Computed values

| Crystal | Space group | System | Functional | Result |
|---|---|---|---|---|
| infinite-layer SrCuO2 | P4/mmm | - | HISS | density of states within about 0.4 eV of the Fermi level 0.137 states/eV per atom |
| trigonal MoReS2Te2 | P3m1 | Bi_Re (site 1 of 2), 1 out of 6 | rVV10 | density of states within about 0.4 eV of the Fermi level 0.465 states/eV per atom |
| ScFe5Ga7 | Cm | - | PBEsol | density of states within about 0.4 eV of the Fermi level 0.634 states/eV per atom; spin polarisation near the Fermi level -18.89 %; largest spin moment on one atom 2.169 μB |
| tetragonal Zr4CN3 | P4/mmm | S_C, 1 out of 4 | PBEsol | density of states within about 0.4 eV of the Fermi level 0.306 states/eV per atom |
| tetragonal Fe3Co4Si | I4/mmm | - | PBEsol | density of states within about 0.4 eV of the Fermi level 0.834 states/eV per atom; spin polarisation near the Fermi level -51.98 %; largest spin moment on one atom 2.716 μB |
| trigonal TaPtS2Se2 | P3m1 | Pt_Ta (q = 0), 24-atom supercell | rVV10 | density of states within about 0.4 eV of the Fermi level 0.322 states/eV per atom |
| VCo2Ga3 | P4/mmm | - | LDA | density of states within about 0.4 eV of the Fermi level 0.680 states/eV per atom |
| tetragonal ZnAl | P4/mmm | Cd_Zn, 1 out of 16 | HISS | density of states within about 0.4 eV of the Fermi level 0.282 states/eV per atom |